First-principles data

We ran DFT (r2SCAN) on hexagonal gadolinium trihydride [P-3c1] and found that its Curie Weiss temperature is -13 K. When GdH3 (P-3c1) is measured, the Curie-Weiss temperature is -3 K (polycrystal, inverse susceptibility).
We ran r²SCAN+rVV10 on RbPTeSe3 [C2/m] and found that its interband ε2 (0.5 eV) is 4.2, its interband ε2 (0.75 eV) is 3.4, its interband ε2 (1 eV) is 2.8, its interband ε2 (1.25 eV) is 1.9, its interband ε2 (1.5 eV) is 1.7 and its interband ε2 (2 eV) is 1.1.
We ran DFT (r2SCAN) on ZnPt5Ni4 [P4/mmm] and found that its log moment slope with log volume is 0.98 and its hydrostatic bulk modulus is 223 GPa.
When AgCaO2 [Cmmm] is calculated with DFT (r2SCAN), the volume is 13.2 Å³/atom.
We ran DFT (r2SCAN) on Zn5Au4Ca2 [Fmmm] and found that its plasma frequency is 4.90 eV, its rms Fermi velocity is 6.03 ×10⁵ m/s, its resistivity times mean free path is 13.5 ×10⁻¹⁶ Ω m², its lowest plasma frequency is 4.61 eV, its highest plasma frequency is 5.35 eV and its resistivity times mean free path along best axis is 11.1 ×10⁻¹⁶ Ω m².
We ran r²SCAN + spin-orbit coupling on Li3YSe3 [R-3] and found that its r2SCAN gap with the coupling is 2.85 eV.
We ran DFT (r2SCAN) on Ga2AgMg [P4/mmm] and found that its resistivity times mean free path along worst axis is 9.64 ×10⁻¹⁶ Ω m².
We ran r²SCAN+rVV10 on La6Ge2SiTe3 [C2/m] and found that its field gradient Vzz (Ge) is 1.05 ×10²¹ V/m², its field gradient's asymmetry (Ge) is 0.10, its quadrupole coupling size (Ge) is 4.99 MHz, its highest NQR line (Ge) is 0.831 MHz, its field gradient Vzz (Si) is 0.42 ×10²¹ V/m² and its field gradient's asymmetry (Si) is 0.23.
When PuScCaO6 [P-31c] is calculated with DFT (r2SCAN), the net magnetic moment is 0.11 μB/atom.
We ran r²SCAN+U+rVV10 on V3K6Cl14 [P3] and found that its energy above hull is 73 meV/atom and its density is 2.31 g/cm³.
When SnAg4Te5 [I4/m] is calculated with r²SCAN+rVV10, the absorption of a small sphere in water (400 to 700 nm) is 21 μm²/μm³ and the absorption of a small sphere in water (700 to 1350 nm) is 8.0 μm²/μm³.
We ran r²SCAN+U on Tl2ZnFeF6 [Immm] and found that its nearest neighbours (Zn–F) is 2.04 Å, its nearest neighbours (Fe–F) is 2.08 Å and its nearest neighbours (Tl–F) is 2.90 Å.
We ran DFT (r2SCAN) on La4AuAl12 [Im-3m] and found that its calculated band gap with spin-orbit coupling is 0.00 eV.
When TeSe [P212121] is calculated with r²SCAN+rVV10, the nearest neighbours (Te–Se) is 2.53 Å.
We ran r²SCAN+rVV10 on C9H9Cl2N3O3S [P-1] and found that its electron density of states mass is 7.6 m_e, its effective density of conduction states at 300 K is 5.2e+20 per cm³, its distance to the next conduction band is 0.00 eV, its hole mass is 19 m_e, its hole density of states mass is 12 m_e and its effective density of valence states at 300 K is 1e+21 per cm³.
When AlPd12Y4 [Im-3m] is calculated with DFT (r2SCAN), the states at the Fermi level per eV per atom of its element (Y 4d) is 0.12, the states at the Fermi level per eV per atom of its element (Pd 4d) is 0.040 and the states at the Fermi level per eV per atom of its element (Al 3p) is 0.24.